intermetallic ReMn2Rh3 in No. 123 | DFT (r2SCAN) | maximum on-site magnetic moment 3.79 μB | μ_0M_s 0.00 T | Fermi-level spin polarization magnitude 0.0 % | lowest energy among non-FM spin configurations, referenced to FM -292 meV per magnetic atom
InSbO4 in P2/c | hybrid DFT (HSE06) | theoretical bandgap energy 2.66 eV
(331) intermetallic ScPd2Tl surface in No. 225 | r2SCAN+rVV10 | γ_surf 1.52 J/m2
LaIr3B2 (lanthanum iridium boride) in No. 12 | DFT (r2SCAN) | crystal density 13.67 g/cm^3 | E_coh 6.76 eV/atom | Fermi-level density of states 0.339 per eV per atom
ThAuAs (thorium gold arsenide) in No. 62, (102) face | r2SCAN+rVV10 | γ_surf 0.93 J/m2
BeNiF6 (beryllium nickel fluoride) in No. 2 | hybrid DFT (HSE06) | theoretical bandgap energy 2.43 eV
ThRu in Pm-3m, (100) surface | r2SCAN+rVV10 | γ_surf 1.31 J/m2
BeWO4 (beryllium tungsten oxide) in No. 82 | rev-vdW-DF2 | crystal density 3.66 g/cm^3 | energy relative to competing phases 67 meV per atom
SrRh2B2 (strontium rhodium boride) in No. 70, (111) face | DFT (r2SCAN) | work function φ 2.65 eV
Cd-doped GaP (1×10¹⁵ cm⁻³) under +0.5% strain | VASP (r2SCAN) (remark: the next with an even envelope) | energy splitting to the next level 29.0 meV
thoreaulite (SnTa2O6), H interstitial (H_i) | the study of a defect (r2SCAN, against HSE06's band edges) | defect formation energy for a midgap Fermi level, minimized over the allowed atomic chemical potentials 1.17 eV
Si: the Si(001) surface with 3 N and 2 O added, structure 121ef4 | DFT (r2SCAN) | E_rel (start = 0) -0.24 eV